First-principles data

Formula, Symmetry, System, Method, Result
Cd₂Hg₄Se₃Te₃, "Cm, no. 8", "In(Hg) (next to 2 Se and 2 Te), 1 of 12 replaced", DFT-LDA, calculated gap between the highest occupied and lowest unoccupied levels 0.000 eV
stannite Cu₂CdSnTe₄, -, "Ta(Cd), 1 of 4 replaced", DFT (PBEsol), calculated gap between the highest occupied and lowest unoccupied levels 0.000 eV
wurtzite GaN, P63mc, "Rh substituting for Ga, 1 in 18", DFT-LDA, calculated gap between the highest occupied and lowest unoccupied levels 0.000 eV
GaBAs₂, "P3m1, no. 156", -, DFT-LDA, calculated gap between the highest occupied and lowest unoccupied levels 0.115 eV
Cu2CoCrO4, C2/m, "N substituting for O (next to 3 Co and 1 Cu), 1 in 16", hybrid DFT (HSE06), calculated gap between the highest occupied and lowest unoccupied levels 0.224 eV; maximum spin magnetic moment on a single atom 2.825 Bohr magnetons
ordered Ta₀.₂₅Nb₀.₇₅N, "Amm2, no. 38", "neutral Ta(Nb) (site 2 of 3), supercell size: 24 atoms", HSEsol, calculated gap between the highest occupied and lowest unoccupied levels 0.000 eV
cubic hafnium(IV) nitride, "I4̄3d, no. 220", "Pd(Hf), 1 of 12 replaced", r²SCAN+rVV10, calculated gap between the highest occupied and lowest unoccupied levels 0.000 eV
GaAl₅P₂As₄, "P3m1, no. 156", "neutral Al(P) (next to 4 Al), supercell size: 48 atoms", DFT (PBEsol), calculated gap between the highest occupied and lowest unoccupied levels 0.000 eV
InGa2P2Sb, Cm, "neutral P-on-In antisite, 36-atom cell", DFT (PBEsol), calculated gap between the highest occupied and lowest unoccupied levels 0.064 eV
chalcopyrite silver aluminum telluride, -, "Ru(Ag), doped with 25% ruthenium", DFT (PBEsol), calculated gap between the highest occupied and lowest unoccupied levels 0.000 eV
strontium tungstate, "C2/c, no. 15", "Cd(W), 1 of 4 replaced", hybrid DFT (HSE06), calculated gap between the highest occupied and lowest unoccupied levels 2.826 eV; total spin magnetic moment of the cell 4 Bohr magnetons; maximum spin magnetic moment on a single atom 0.874 Bohr magnetons
InGa3As3Sb, Amm2, "neutral Ga vacancy (next to 2 As and 2 Sb), 32-atom cell", hybrid DFT (HSE06), calculated gap between the highest occupied and lowest unoccupied levels 0.000 eV